{"formula": "johachidolite CaAlB3O7", "xc": "r2SCANh", "formation energy [eV/atom]": -2.98}